Calculated properties

Q: What does WC give for Ti2AlB (P63/mmc)?
A: The atomic volume is 14.8 Å³ per atom.